Calculated properties

Task: estimate the RPBE//r2SCAN+rVV10 result for the etch step (*Ge)(*Si)(*SiH)SiH + H2O2(g) → (*Si)(*SiH)SiH(OH) + *Ge(OH) (H2O2 breaking the Si-Ge back bond; Ge in place of one of the site's Si neighbours) on (2×1) Si(100) with H on every dimer atom, one each (1.18 nm² cell) (remark: not checked against measurements).
Answer: adsorption energy before reaction (negative if bound) 0.15 eV and reaction energy (from the separated reactants to the product) -2.73 eV

Q: What does RPBE//r2SCAN+rVV10 give for the reaction O-H* + NbF5 → O-NbF4* + HF (first ligand exchange) on α-cristobalite SiO<sub>2</sub>(101) at a hydroxyl coverage of 4.9 nm⁻² (one OH per silanol Si) (1.63 nm² cell) (remark: not checked against measurements)?
A: The adsorption energy before reaction (negative if bound) is -0.39 eV, the reaction energy (from the separated reactants to the separated products) is 0.28 eV, the reaction energy (from the separated reactants to the separated products, at the best site found) is 0.09 eV, the reaction energy (from the separated reactants to the adsorbed products, before desorption) is -0.18 eV and the desorption energy of the gaseous product is 0.46 eV.

Q: What does ωB97M-V//r2SCAN+rVV10 with a CCSD(T) cluster correction give for the reaction Si-H* + SiMe3(NMe2) → Si-SiMe3* + HNMe2 (ligand exchange on a hydrogen-ended surface) on 4H-SiC(0001), with one H on each top Si atom (0.98 nm² cell) (remark: not checked against measurements; on the hexagonally stacked one of this polytype's two terraces)?
A: The adsorption energy before reaction (negative if bound) is -0.52 eV, the reaction energy (from the separated reactants to the separated products) is 0.71 eV, the reaction energy (from the separated reactants to the adsorbed products, before desorption) is 0.36 eV and the desorption energy of the gaseous product is 0.35 eV.

Task: estimate the HSE06-D3(BJ)//r2SCAN+rVV10 result for the reaction PH3(g) → PH2* + H* (dissociative adsorption) at the two atoms of one dimer (bare Si and bare Si) on clean Ge(001)-2×1, with its top layer of Si (2.56 nm² cell) (remark: not checked against measurements).
Answer: adsorption energy before reaction (negative if bound) -1.37 eV and reaction energy (from the separated reactants to the product) -2.42 eV

Task: estimate the rev-vdW-DF2//r2SCAN+rVV10 result for the reaction O-H* + MoO2Cl2 → O-MoO2Cl* + HCl (first ligand exchange) on GaAs(110) surface terminated by one OH per top-layer Ga and one H per top-layer As (1.35 nm² cell) (remark: not checked against measurements).
Answer: adsorption energy before reaction (negative if bound) -1.10 eV, reaction energy (from the separated reactants to the separated products) -0.35 eV, reaction energy (from the separated reactants to the separated products, at the best site found) -0.53 eV, reaction energy (from the separated reactants to the adsorbed products, before desorption) -0.54 eV and desorption energy of the gaseous product 0.19 eV

Task: estimate the rev-vdW-DF2//r2SCAN+rVV10 result for the etch step (*N)2(*NH)SiCl + H2O(g) → (*N)2(*NH)Si(OH) + HCl(g) (H2O replacing Cl) on β-Si<sub>3</sub>N<sub>4</sub>(0001) (Cl: 6.0 nm⁻², NH: 6.0 nm⁻²) (1.50 nm² cell) (remark: not checked against measurements).
Answer: adsorption energy before reaction (negative if bound) -0.15 eV, reaction energy (from the separated reactants to the separated products) -0.18 eV, reaction energy (from the separated reactants to the adsorbed products, before desorption) -0.47 eV and desorption energy of the gaseous product 0.29 eV

Task: estimate the ωB97M-V//r2SCAN+rVV10 result for the reaction O-SnBr3* + H2O → O-SnBr2(OH)* + HBr (co-reactant's ligand exchange; following O-H* + SnBr4 → O-SnBr3* + HBr; the grafted Sn is bonded to two O of the surface) on amorphous InGaZnO<sub>4</sub> with a surface OH concentration of 6.9 per nm² (1.16 nm² cell) (remark: not checked against measurements; one patch of a glass that a learned potential made).
Answer: adsorption energy before reaction (negative if bound) -1.01 eV, reaction energy (from the separated reactants to the separated products) 1.03 eV, reaction energy (from the separated reactants to the separated products, at the best site found) 0.20 eV, reaction energy (from the separated reactants to the adsorbed products, before desorption) 0.68 eV and desorption energy of the gaseous product 0.35 eV

Task: estimate the r2SCAN+rVV10 result for the reaction O-H* + SiH3(NSi2H6) → O-SiH3* + disilazane (first ligand exchange) on monoclinic HfO<sub>2</sub>(-111) ALD starting surface with 2.3 terminal hydroxyls and 2.3 bridging hydroxyls (OH) per nm² (1.31 nm² cell) (remark: not checked against measurements; a more strongly bound state lies off this path).
Answer: adsorption energy before reaction (negative if bound) -0.97 eV